DFT (r2SCAN) predicts that HfMoN2 [P-6m2] (remark: doubtful) has a ⟨v<sub>F</sub>⟩ of 2.743 10⁵ m/s.
DFT (LDA) predicts that Cd1 Sn1 Zn2 [F-43m] has a ⟨v<sub>F</sub>⟩ of 10.73 10⁵ m/s.
DFT (PBE) gives PdBi [P63/mmc] (remark: doubtful) a ⟨v<sub>F</sub>⟩ of 8.292 10⁵ m/s.
DFT (PBEsol) gives Au1 Pd3 [Pm-3m] (in the Ag<sub>3</sub>Au lattice) (remark: doubtful) a ⟨v<sub>F</sub>⟩ of 2.248 10⁵ m/s.